Calculated properties

Task: estimate the r²SCAN result for Zr3Si5 (space group P-62m).
Answer: theoretical band gap 0.00 eV

Task: estimate the r²SCAN+rVV10 result for Sn2CsO2F5 (space group Cmmm).
Answer: density-of-states mass of the electrons 0.56 mₑ, electron mass in the lightest direction 0.43 mₑ, electron mass in the heaviest direction 0.92 mₑ, electrons' distance to the next band at their edge 2.94 eV, density-of-states mass of the holes 18.99 mₑ and hole mass in the lightest direction 3.45 mₑ